DFT results

Rh2SrO6 (No. 162) by DFT (PBEsol) -> average DOS within approximately ±0.4 eV of the Fermi level 0.757 states/eV per atom, spin polarization near the Fermi level 1.01 %, largest on-site spin moment 0.189 μB
Au2RhY (No. 139), neutral Rh interstitial, 36-atom supercell by r2SCAN meta-GGA -> average DOS within approximately ±0.4 eV of the Fermi level 0.406 states/eV per atom
AlInS2 (No. 46), (010)-oriented surface, 4.5 Å thick by mBEEF -> electron affinity χ 3.39 eV
Zn3AuSr (No. 107), neutral Au vacancy, 25-atom supercell by HSE06 hybrid DFT -> average DOS within approximately ±0.4 eV of the Fermi level 0.427 states/eV per atom
SnSr2O4 (No. 138), Pd on the Sn site, on 1 of 4 sublattice sites by r2SCAN+rVV10 -> substitutional energy 4.26 eV
In3AuCa3Ge2 (No. 189), (10-10)-oriented surface, 6.3 Å thick by r2SCAN meta-GGA -> surface energy per unit area 0.94 J m⁻²
Ni4Ti3Ge2Si2 (No. 12), Au on the Ni site, on 1 of 12 sublattice sites by rev-vdW-DF2 (remark: doubtful: it includes the strain energy of another functional's geometry) -> substitutional energy 1.59 eV
AlGaN2 (No. 29), (100)-oriented surface, 10.9 Å thick by HSE06@PBE -> valence band maximum below the vacuum level 6.52 eV
V4O9N (No. 1), middle dopant pair by HSE06+D3(BJ) -> calculated HOMO-LUMO gap 1.561 eV
Ti2CaO5 (No. 2) by r2SCAN meta-GGA (remark: doubtful) -> hole effective mass m_h* harmonically averaged over directions 5.029 mₑ
SnHfSr2Ba2S8 (No. 6) by MACE-MPA-0+D3(BJ) (machine-learned potential) -> highest zone-center phonon frequency of the computed cell 399.7 1/cm
Bi2S2Se (No. 71) by DFT (PBEsol) -> ΔE_f -0.33 eV/atom
Bi5Ba8Te (No. 82), neutral interstitial C, 28-atom supercell by SG4 (remark: doubtful: the average over energy may be far from the value at the Fermi level itself, and can even change the other way) -> average DOS within approximately ±0.4 eV of the Fermi level 0.393 states/eV per atom
Mo3W2S4Se6 (No. 8), neutral S antisite on the Se site (site 6 of 6), relative to the pure elements, supercell of 30 atoms by r2SCAN+D3(BJ) -> defect formation enthalpy ΔH_f -0.51 eV
In4AuPd (No. 123), (101)-oriented surface, 14.9 Å thick by r2SCAN+D3(BJ)-ATM -> average DOS within approximately ±0.2 eV of the Fermi level 0.410 states/eV per atom
CoFe (Pm-3m), (110) surface, 9.9 Å film by HSE12s -> electron work function 4.79 eV
AgAu3La2 (No. 69), Cd on the Au site (site 1 of 2), on 1 of 18 sublattice sites by r2SCAN meta-GGA -> average DOS within approximately ±0.4 eV of the Fermi level 0.711 states/eV per atom
CaLi2Br4 (No. 12) by DFT-LDA (remark: doubtful: it includes the strain energy of another functional's geometry) -> ΔE_f -2.00 eV/atom
InFe2Hf3 (No. 123), (110)-oriented surface, 12.9 Å thick by HSE06 hybrid DFT -> average DOS within approximately ±0.2 eV of the Fermi level 0.556 states/eV per atom
Al4InP3Sb2 (No. 160), (11-20)-oriented surface, 6.2 Å thick by r2SCAN meta-GGA -> valence band maximum below the vacuum level 5.36 eV
TaAg2CuSSe3 (No. 8) by DFT (PBEsol) -> electron effective mass m* 0.65 mₑ
Au5Ru4 (No. 139) by r2SCAN meta-GGA -> calculated electronic band gap 0.00 eV
SnIn2S (No. 122), (110)-oriented surface, 8.8 Å thick by r2SCAN meta-GGA -> valence band maximum below the vacuum level 4.76 eV
Ag8As (No. 139) by DFT (PBEsol) -> bulk elastic modulus 115 GPa